PBE+SOC predicts that L12-ordered AgAu₃ has an average DOS within approximately ±0.2 eV of the Fermi level of 0.280 states/eV per atom and a mean magnitude of the group velocity on the Fermi surface of 9.332 10⁵ m/s.
PW91 predicts that cubic trivanadium silicide has an average DOS within approximately ±0.2 eV of the Fermi level of 1.525 states/eV per atom.
DFT-LDA predicts that silicon carbide (Pmm2, orthorhombic) has an average DOS within approximately ±0.2 eV of the Fermi level of 0.171 states/eV per atom.
GGA-PBE gives 1T-titanium diselenide an average DOS within approximately ±0.2 eV of the Fermi level of 0.310 states/eV per atom.
GGA-PBE gives ScBi2TiO6 (R3) an average DOS within approximately ±0.2 eV of the Fermi level of 0.240 states/eV per atom.
r²SCAN predicts that a sheet of WVS2Te2 (+3% biaxial strain in its plane) (remark: doubtful) has an average DOS within approximately ±0.2 eV of the Fermi level of 0.332 states/eV per atom and a spin polarization near E_F of -36.28 %.
TPSS gives MnP-type platinum silicide (-1.2% biaxial strain in the (001) plane) an average DOS within approximately ±0.2 eV of the Fermi level of 0.250 states/eV per atom.
GFN1-xTB (tight binding) predicts that MoSi4C5 (P3m1) (+2.4% uniaxial strain along [11-20], other dimensions held) has an average DOS within approximately ±0.2 eV of the Fermi level of 0.293 states/eV per atom, a strain energy of 6.724 meV atom⁻¹ and a uniaxial tensile stress (negative in compression) of 7.667 GPa.
DFT-LDA predicts that TaNb₃As₂P₂ (Cm, monoclinic) (+2% biaxial strain in the (001) plane) (remark: doubtful) has an average DOS within approximately ±0.2 eV of the Fermi level of 0.172 states/eV per atom.
r²SCAN gives GeSi7 (R3) (-1.5% biaxial strain in the (0001) plane) (remark: doubtful) an average DOS within approximately ±0.2 eV of the Fermi level of 0.082 states/eV per atom.
DFT-LDA gives Na₂PbGeS₄ (C2/m, monoclinic) an average DOS within approximately ±0.2 eV of the Fermi level of 0.253 states/eV per atom.
GGA-PBEsol predicts that Hf2Ta3C5 (R-3m) (-0.5% uniaxial strain along [1-100]) has an average DOS within approximately ±0.2 eV of the Fermi level of 0.254 states/eV per atom, a strain energy of 0.569 meV atom⁻¹ and a uniaxial tensile stress (negative in compression) of -2.712 GPa.
PBE+D3 predicts that HgBa₂CuO₄ (P4/mmm, tetragonal) has an average DOS within approximately ±0.2 eV of the Fermi level of 0.092 states/eV per atom.
revPBE gives Co2PI (P-6m2) an average DOS within approximately ±0.2 eV of the Fermi level of 0.820 states/eV per atom and a mean magnitude of the group velocity on the Fermi surface of 2.852 10⁵ m/s.
SCAN gives Pt2Ni2GeSi3 (Pm) an average DOS within approximately ±0.2 eV of the Fermi level of 0.247 states/eV per atom.
PW91 gives PdNi₃SiGe₃ (Pm, monoclinic) (+3.6% uniaxial strain along [100], other dimensions held) an average DOS within approximately ±0.2 eV of the Fermi level of 0.318 states/eV per atom.